Computed values

Q: What does PBE give for the (10-10) surface of wurtzite cadmium sulfide [No. 186] (3.6 Å slab)?
A: The electron affinity χ is 3.8 eV.
Measurements on CdS (P63mc) find an electron affinity of 4.5 eV (approximate value).

Q: What does SevenNet-0 (machine-learned potential) give for tetragonal yttrium phosphate?
A: The formation energy from the elements is -3.1 eV/atom.

Q: What does PBE0@PBE give for the (010) surface of In3AlGaAs5 [No. 8] (6.3 Å slab)?
A: The computed E_gap is 1.5 eV.

Task: estimate the PBE result for Sn2C3Si7 [No. 8].
Answer: mass density 4.067 g cm⁻³, mean nearest-neighbor separation 2.049 Å, unit-cell parameter a 16.20 Å, b 2.853 Å, c-axis length 11.46 Å and conventional unit-cell parameter β 133.6 deg

Task: estimate the PBE result for the (001) surface of hafnium titanate [No. 14] (7.8 Å slab).
Answer: surface energy γ 1.2 J/m^2

Task: estimate the PET-MAD-S 1.6 (machine-learned potential) result for InGa2AlSb4 [Ima2].
Answer: formation energy from the elements -0.2 eV/atom

Task: estimate the PBE result for La2GaAl2As [Imm2].
Answer: N(E) within ~0.2 eV of E_F 0.208 states/eV per atom

Task: estimate the PBEsol result for Ga3PAsSb [No. 44] (remark: doubtful: the gap is so narrow that the bands may be inverted).
Answer: electron band mass 0.03 mₑ

Q: What does PBE give for Si substituting for N in Al4AsN3 [P-43m] (1 in 12)?
A: The average of the 4 shortest interatomic distances from the doping site is 2.533 Å and the relative change in volume per atom is 1.509 %.

Q: What does r²SCAN give for yttrium nickel borocarbide [No. 69]?
A: The volume per atom is 11 Å3/atom.

Q: What does PBE+D3(BJ) give for the (010) surface of AgCu2Sn [No. 11] (9.0 Å slab)?
A: The computed E_gap is 0.0 eV.

Q: What does PBE+D3 give for Ag3Br2I [I4/mmm] (remark: doubtful: it includes the strain energy of another functional's geometry)?
A: The formation energy from the elements is -0.5 eV/atom.

Q: What does PBE+D3(BJ) give for ZrSnSe4 [No. 10]?
A: The N(E) within ~0.2 eV of E_F is 0.237 states/eV per atom.

Task: estimate the r²SCAN result for the (001) surface of NaSb [No. 14] (16.4 Å slab).
Answer: ionisation energy 3.5 eV

Q: What does PBEsol give for MnFe2Co [No. 156]?
A: The unit-cell parameter a is 2.433 Å, the c-axis length is 7.734 Å, the mass density is 9.445 g cm⁻³, the mean nearest-neighbor separation is 2.380 Å and the smallest interatomic separation is 2.372 Å.

Q: What does vdW-DF-C09 give for a neutral O vacancy (site 7 of 8) in ZrTi3O8 [Cm] (36-atom cell)?
A: The computed max. energy gap near E_F is 2.195 eV and the computed E_LUMO − E_HOMO is 0.000 eV.

Q: What does PBE+D3(BJ) give for a sheet of TaMoSe4 [No. 12] (layer count 1)?
A: The cleavage energy is 0.6 J/m^2.

Q: What does PBE give for the point defect Ge_{W}⁰ in NbWGeSi3 [No. 38] (36-atom simulation cell, with respect to the elemental phases) (remark: doubtful: it includes the strain energy of another functional's geometry)?
A: The defect formation energy is 4.1 eV.

Task: estimate the PBE result for the (100) surface of Nb2S5 [No. 5] (11.7 Å slab).
Answer: mean nearest-neighbor separation 2.280 Å, slab thickness between the outermost nuclei 10.57 Å and smallest interatomic separation 2.166 Å

Task: estimate the PBEsol result for a (010) film of Cu2Al3 (~9 Å slab cut parallel to {331} of the cubic parent structure, with In occupying the outermost Al sites).
Answer: vacuum work function 4.0 eV

Task: estimate the PBE+D3(BJ) result for the point defect V_{Ga}⁰ (site 3 of 4) in Ga4SeS3 [No. 156] (32-site supercell) (remark: doubtful: the moment doesn't fit the electron count, so bands are partly filled on this k-mesh).
Answer: total spin magnetic moment of the cell 0.562 μB and maximum site-projected spin moment 0.051 μB

Task: estimate the HSE06@PBE result for Ge5Si [No. 44].
Answer: computed E_gap 0.7 eV

Q: What does PBEsol give for the (0001) surface of D019 Fe3Ge [P63/mmc] (6.2 Å film)?
A: The vacuum work function is 4.8 eV.

Q: What does PBEsol give for a neutral O vacancy in Al2CO [P-6m2] (32-atom cell)?
A: The computed max. energy gap near E_F is 1.389 eV and the computed E_LUMO − E_HOMO is 1.389 eV.

Task: estimate the PBE0@PBE result for the point defect Se_{Zn}⁰ in MgZnSe2 [No. 156] (biaxially strained by -0.8% in the (0001) plane, cell of 36 atoms).
Answer: computed max. energy gap near E_F 2.703 eV and computed E_LUMO − E_HOMO 2.703 eV

Task: estimate the r²SCAN result for the point defect V_{Ga}⁰ in CuAu-ordered Ga2AsSb (32-atom simulation cell, with respect to the elemental phases).
Answer: defect formation energy 2.6 eV

Task: estimate the SevenNet-0 (machine-learned potential) result for K3AgH2N2 [No. 160].
Answer: highest Gamma-point phonon wavenumber of the calculated cell 3112 1/cm

Q: What does PW91 give for the (010) surface of TaWSi4 [Cmmm] (15.9 Å film) (remark: doubtful: it includes the strain energy of another functional's geometry)?
A: The surface energy γ is 2.1 J/m^2.

Q: What does PBE+D3(BJ) give for a sheet of 4H-tin disulfide [No. 186] (layer count 3)?
A: The cleavage energy is 0.3 J/m^2.

Task: estimate the AM05 result for the point defect Se_{F} (next to 3 F, 1 Lu, 3 O and 3 Y) in LuYO2F2 [No. 160] (1 of 8 replaced).
Answer: total spin magnetic moment of the cell 1 μB and maximum site-projected spin moment 0.572 μB

Task: estimate the PET-OMat-S (machine-learned potential) result for Mg2SiGeP4 [No. 82].
Answer: shear modulus (VRH average) 32.63 GPa, polycrystalline Young's modulus (Hill) 84.15 GPa, highest Gamma-point phonon wavenumber of the calculated cell 450.1 1/cm, enthalpy of mixing ΔH_mix from the I-42d end members MgSiP2 and MgGeP2 -0.102 meV/atom, Poisson's ratio ν_H in the Hill approximation 0.290 and polycrystalline longitudinal elastic wave velocity v_l 6.521 km/s

Q: What does vdW-DF-cx give for HfGeTe4 [Cmc21] (remark: doubtful: it includes the strain energy of another functional's geometry)?
A: The formation energy from the elements is -0.5 eV/atom.